Computed values

According to r2SCAN, a configurationally random alloy of CuGa0.625Al0.375S2 (I-42d, #122) has a formation energy per atom of -0.81 eV/atom.
At the r2SCAN level, a configurationally random alloy of Mg0.508Ca0.492O (Fm-3m, #225) shows a formation energy per atom of -2.99 eV/atom.
At the r2SCAN level, NiCuF5 (P-1, #2) shows a formation energy per atom of -1.86 eV/atom.
At the r2SCAN level, a configurationally random alloy of La2Sn0.5Zr1.5O7 (Fd-3m, #227) shows a formation energy per atom of -3.55 eV/atom.
According to r2SCAN, a configurationally random alloy of MnIr0.5Pt0.5 (P4/mmm, #123) has a formation energy per atom of -0.58 eV/atom.
According to r²SCAN+rVV10, MgGeS3 (P2_1/c, #14) has a formation energy per atom of -0.86 eV/atom.
According to r²SCAN+rVV10, Ca2P2S6 (C2/m) has a formation energy per atom of -1.19 eV/atom.
At the r2SCAN level, AlTa4C3 (P6_3/mmc, #194) shows a formation energy per atom of -0.66 eV/atom.
According to r2SCAN, RhNiF6 (R-3, #148) has a formation energy per atom of -1.94 eV/atom.
According to r2SCAN, a configurationally random alloy of Ag1.917Cu1.083PSe4 (Pmn2_1, #31) has a formation energy per atom of -0.17 eV/atom.
At the r²SCAN+rVV10 level, In2Ag2Te3Se (C2, #5) shows a formation energy per atom of -0.36 eV/atom.
At the r²SCAN+U level, a configurationally random alloy of Y0.25La0.75VO3 (P2_1/c, #14) shows a formation energy per atom of -3.26 eV/atom.
According to r²SCAN+rVV10, CrTlTe2 (P-3m1, #164) has a formation energy per atom of -0.43 eV/atom.
According to r2SCAN, a configurationally random alloy of Ag2.25Cu0.75PSe4 (Pmn2_1, #31) has a formation energy per atom of -0.16 eV/atom.
At the r²SCAN+U level, a configurationally random alloy of Ca0.625Sr0.375V3O7 (Pnma, #62) shows a formation energy per atom of -2.71 eV/atom.
According to r2SCAN, NbTaLi2O6 (R3, #146) has a formation energy per atom of -2.87 eV/atom.
At the r2SCAN level, a configurationally random alloy of Y2.167Sc3.833WO12 (R-3, #148) shows a formation energy per atom of -3.57 eV/atom.
At the r2SCAN level, a configurationally random alloy of La3Ni2Rh2Ge4 (Immm, #71) shows a formation energy per atom of -0.85 eV/atom.
At the r²SCAN+U level, W2Y5O12 (C2/m, #12) shows a formation energy per atom of -3.38 eV/atom.
At the r²SCAN+rVV10 level, a random alloy of Cd0.938Cr0.062Se (P63mc) shows a formation energy per atom of -0.70 eV/atom.
At the r2SCAN level, Ta2Ti2C3 (C2/m, #12) shows a formation energy per atom of -0.88 eV/atom.
According to r2SCAN, a random alloy of BaSrIn2O5 (Ima2) has a formation energy per atom of -2.33 eV/atom.
At the r²SCAN+U level, a configurationally random alloy of NiMn0.5Ti0.5O3 (R-3, #148) shows a formation energy per atom of -2.06 eV/atom.
In experiments on Nb2O5 (α, P2/m), the formation enthalpy is -1902 kJ/mol, or -2.8162 eV/atom (298 K). At the r2SCAN level, Nb2O5 (C2) shows a formation energy per atom of -2.54 eV/atom.